Simulation summary

PET-OMat-S (machine-learned potential) gives SnSiBi2Te6 (P31m) (remark: doubtful: it includes the strain energy of another functional's geometry) an energy of mixing from SnBiTe3 and SiBiTe3 in the P-31m structure of 5.083 meV/atom.